compound	symmetry	system	theory	remark	mass-weighted atomic displacement between the relaxed +1 and 0 charge states [amu^½ Å]	maximum atomic displacement between charge states +1 and 0 [Å]
monoclinic HfO2	P21/c	vacancy-Ti pair (VO–TiHf), 3-fold Hf-coordinated O site, mean distance 2.08 Å, total magnetic moment 1 μB for q = +1 and 2 μB for q = 0	DFT-r2SCAN	the spin is unsure	2.19	0.14